r2SCAN+rVV10 run on Mg2ZnBeTe4 (space group I-4, No. 82) finished: smallest principal value of the conduction-band effective mass tensor = 0.34 mₑ, largest principal value of the conduction-band effective mass tensor = 0.69 mₑ, energy separation to the next conduction band at the CBM = 0.22 eV, minimum CB to CB+1 separation ΔE_min around the CBM = 0.22 eV, absolute CBM offset between spin channels = 0.00 eV, lowest hole effective mass in any crystal direction = 0.66 mₑ
r2SCANh run on HgTi15O32 (space group P-1, No. 2) finished: formation energy from the elements = -3.10 eV atom⁻¹
r²SCAN run on K5Ba3Bi4Zr4O24 (space group P-43m) finished: calculated density = 6.23 g/cc, formation energy with respect to competing phases = 7 meV/atom, cohesion energy = 5.10 eV atom⁻¹, total density of states (TDOS) at EF = 0.37 per eV per atom
r²SCAN run on SrLaSc3RuSn2 (space group P4mm, No. 99) finished: compression modulus = 60 GPa
r²SCAN run on MgAl2ZrN4 (space group P-3m1) finished: formation energy from the elements = -1.44 eV atom⁻¹
PBEsol run on TaZnGa2 (space group P4/mmm, No. 123) finished: compression modulus = 139 GPa
HSE06 run on TaMoO4 (space group P-421m, No. 113) finished: average volume per atom = 11.8 Å3/atom
DD-r2SCANH with spin-orbit coupling run on scheelite-type SrMoO4 (space group I41/a, No. 88) finished: calculated bandgap = 6.65 eV
r2SCAN+rVV10 run on K2SnCl4·H2O (space group Pnma, No. 62) finished: hole self-trapping energy = 1.09 eV, depth of the hole polaron level = 2.42 eV
HSE06 run on LiBa2Mg2Al5N8 (space group P-1, No. 2) finished: calculated min. direct gap = 3.44 eV, calculated band gap in the presence of spin-orbit coupling = 3.30 eV, formation energy with respect to competing phases = 33 meV/atom
r²SCAN run on N-Nb2O5 (space group C2/m, No. 12) finished: magnetic moment = 0.00 μB/atom
HSE06 run on GaAsO4 (space group I-4, No. 82) finished: calculated bandgap = 5.66 eV
r²SCAN run on HfZr2 (space group P6/mmm), (10-11) surface finished: work function = 3.85 eV
r²SCAN run on SrCa(O2)(OH)2 (space group P21/m, No. 11) finished: magnetic moment = 0.00 μB/atom
r2SCAN+rVV10 run on RhCuZn2Sb2 (space group I-42d), (102) surface finished: work function = 4.75 eV
LDA run on TiNb3Re2B4 (space group Amm2, No. 38) finished: magnetic moment = 0.00 μB/atom